DFT results

C8H10Cl2N6Zn (C2/c, No. 15)
functional: r2SCAN with spin–orbit coupling
valence spin splitting: 0.00 meV
valence spin splitting coefficient α: 0.00 eV Å
conduction spin splitting: 0.00 meV
conduction spin splitting coefficient α: 0.00 eV Å

NaSb3F10 (P63, No. 173)
functional: r2SCAN with spin–orbit coupling
valence spin splitting: 2 meV
conduction spin splitting: 0.00 meV